When BiAsF10 in P4/m, No. 83 is calculated with PBE0, the theoretical band gap is 4.90 eV.
When Mg2CdZnS3O in Pm, No. 6 is calculated with DFT (PBEsol), the density is 3.598 g/cm³, the mean distance to the nearest neighbour is 2.178 Å, the lattice constant a is 6.200 Å, the lattice constant b is 3.838 Å, the lattice constant c is 6.567 Å and the β of the conventional cell is 90.34 °.
We ran DFT (PBEsol) on the MgCd2O3(11-20) surface in P3m1, No. 156 (6.9 Å slab) and found that its surface energy is 0.88 J/m2.
We ran DFT (PBE) on the rutile VO2(100) surface (9.1 Å slab) (remark: doubtful: it includes the strain energy of another functional's geometry) and found that its surface energy is 0.60 J/m2.
When the (100) surface of PdAu3 in I4/mmm (6.1 Å film) is calculated with DFT (r2SCAN), the density of states within about 0.2 eV of the Fermi level is 0.331 states/eV per atom.
We ran vdW-DF2 on a 2D form of tetradymite-type Bi2Te2Se in R-3m, No. 166 (2-layer slab) and found that its electron affinity is 4.99 eV.
When La3LuO6 in Cm, No. 8 is calculated with DFT (LDA), the energy of formation is -3.72 eV/atom.
We ran DFT (LDA) on a neutral Ge-site vacancy (V_{Ge}) (next to 1 Ge and 3 Si) in Ge2Si3 in C2/m, No. 12 (30-site supercell) and found that its net spin moment of the cell is 0.002 μB and its largest spin moment on one atom is 0.000 μB.
When Zn2SnGeO6 in C2/m, No. 12 is calculated with DFT (PBEsol) (remark: doubtful), the hole mass (harmonic mean over directions) is 1.436 m_e.
We ran DFT (LDA) on the Ge3Si(10-10) surface in P6_3mc, No. 186 (13.6 Å slab, dangling bonds saturated with H) and found that its theoretical band gap is 0.57 eV.
When an In-for-Mo substitution (In_{Mo}) in MoSiC2 in P-4m2, No. 115 (1 out of 8) is calculated with DFT (PBEsol), the lattice constant a is 3.127 Å, the lattice constant c is 4.812 Å, the mean distance from the doped site to its 4 nearest neighbours is 2.216 Å and the change in volume per atom is 1.234 %.
When the Li5Sn2(0001) surface in R-3m, No. 166 (6.6 Å slab) is calculated with DFT (PBE), the theoretical band gap is 0.00 eV.